scalar-relativistic r²SCAN gives a free pair of neutral helium and bismuth atoms (lowest electronic state found) an energy spacing of the two most stable electronic configurations identified at an interatomic distance of 0.1 Å of 0.50 eV, an energy spacing of the two most stable electronic configurations identified at an interatomic distance of 0.125 Å of 0.67 eV, an energy spacing of the two most stable electronic configurations identified at an interatomic distance of 0.15 Å of 0.82 eV, an energy spacing of the two most stable electronic configurations identified at an interatomic distance of 0.2 Å of 0.90 eV, an energy spacing of the two most stable electronic configurations identified at an interatomic distance of 1.8 Å of 0.32 eV and an energy spacing of the two most stable electronic configurations identified at an interatomic distance of 2 Å of 0.35 eV.

scalar-relativistic r²SCAN predicts that an isolated pair of neutral V and Ba atoms (lowest electronic state found) has an energy spacing of the two most stable electronic configurations identified at an interatomic distance of 1.8 Å of 0.19 eV, an energy spacing of the two most stable electronic configurations identified at an interatomic distance of 2 Å of 0.58 eV, an energy spacing of the two most stable electronic configurations identified at an interatomic distance of 2.2 Å of 0.52 eV and an energy spacing of the two most stable electronic configurations identified at an interatomic distance of 2.4 Å of 0.31 eV.

scalar-relativistic r²SCAN gives a free pair of neutral indium and bismuth atoms (lowest electronic state found) an energy spacing of the two most stable electronic configurations identified at an interatomic distance of 2 Å of 0.56 eV, an energy spacing of the two most stable electronic configurations identified at an interatomic distance of 2.2 Å of 0.06 eV, an energy spacing of the two most stable electronic configurations identified at an interatomic distance of 2.4 Å of 0.55 eV and an energy spacing of the two most stable electronic configurations identified at an interatomic distance of 2.6 Å of 0.25 eV.

scalar-relativistic r²SCAN gives a free pair of neutral helium and iridium atoms (lowest electronic state found) an energy spacing of the two most stable electronic configurations identified at an interatomic distance of 0.2 Å of 0.95 eV, an energy spacing of the two most stable electronic configurations identified at an interatomic distance of 0.25 Å of 0.72 eV, an energy spacing of the two most stable electronic configurations identified at an interatomic distance of 0.3 Å of 0.39 eV, an energy spacing of the two most stable electronic configurations identified at an interatomic distance of 0.35 Å of 0.02 eV, an energy spacing of the two most stable electronic configurations identified at an interatomic distance of 0.4 Å of 0.41 eV and an energy spacing of the two most stable electronic configurations identified at an interatomic distance of 0.45 Å of 0.76 eV.

scalar-relativistic r²SCAN gives an isolated system of two neutral calcium atoms (lowest electronic state found) an energy spacing of the two most stable electronic configurations identified at an interatomic distance of 0.2 Å of 0.41 eV, an energy spacing of the two most stable electronic configurations identified at an interatomic distance of 0.25 Å of 0.14 eV, an energy spacing of the two most stable electronic configurations identified at an interatomic distance of 0.3 Å of 0.12 eV, an energy spacing of the two most stable electronic configurations identified at an interatomic distance of 0.35 Å of 0.12 eV, an energy spacing of the two most stable electronic configurations identified at an interatomic distance of 0.4 Å of 0.96 eV and an energy spacing of the two most stable electronic configurations identified at an interatomic distance of 0.45 Å of 0.93 eV.

scalar-relativistic r²SCAN predicts that a free pair of neutral vanadium and iodine atoms (lowest electronic state found) has an energy spacing of the two most stable electronic configurations identified at an interatomic distance of 0.35 Å of 0.94 eV, an energy spacing of the two most stable electronic configurations identified at an interatomic distance of 0.6 Å of 0.39 eV, an energy spacing of the two most stable electronic configurations identified at an interatomic distance of 0.7 Å of 0.64 eV, an energy spacing of the two most stable electronic configurations identified at an interatomic distance of 1 Å of 0.66 eV, an energy spacing of the two most stable electronic configurations identified at an interatomic distance of 1.1 Å of 0.92 eV and an energy spacing of the two most stable electronic configurations identified at an interatomic distance of 1.2 Å of 0.44 eV.

scalar-relativistic r²SCAN gives a free pair of neutral hydrogen and iridium atoms (lowest electronic state found) an energy spacing of the two most stable electronic configurations identified at an interatomic distance of 0.3 Å of 0.75 eV, an energy spacing of the two most stable electronic configurations identified at an interatomic distance of 0.35 Å of 0.20 eV, an energy spacing of the two most stable electronic configurations identified at an interatomic distance of 0.4 Å of 0.43 eV, an energy spacing of the two most stable electronic configurations identified at an interatomic distance of 0.45 Å of 0.25 eV, an energy spacing of the two most stable electronic configurations identified at an interatomic distance of 0.5 Å of 0.11 eV and an energy spacing of the two most stable electronic configurations identified at an interatomic distance of 0.6 Å of 0.05 eV.

scalar-relativistic r²SCAN gives an isolated pair of neutral Mn and Y atoms (lowest electronic state found) an energy spacing of the two most stable electronic configurations identified at an interatomic distance of 0.7 Å of 0.30 eV, an energy spacing of the two most stable electronic configurations identified at an interatomic distance of 1.3 Å of 0.87 eV, an energy spacing of the two most stable electronic configurations identified at an interatomic distance of 1.4 Å of 0.19 eV, an energy spacing of the two most stable electronic configurations identified at an interatomic distance of 1.5 Å of 0.37 eV, an energy spacing of the two most stable electronic configurations identified at an interatomic distance of 1.6 Å of 0.87 eV and an energy spacing of the two most stable electronic configurations identified at an interatomic distance of 1.8 Å of 0.07 eV.